Within DFT-r2SCAN, cubic CoSi2 (Fm-3m) is found to have a bulk elastic modulus of 197 GPa. In experiments on CoSi2 (Fm-3m), the bulk modulus is 158 GPa (298 K, 660 Å film on Si(100), from fitted C11 and C12, Brillouin scattering). cubic ZrC (Fm-3m) was studied in DFT-r2SCAN, where its bulk elastic modulus equals 230 GPa. When it is measured, the bulk modulus is 206 GPa (298 K). Within DFT-r2SCAN, Ta4N3 (I4/mmm) (an ordered alloy) is found to have a bulk elastic modulus of 324 GPa.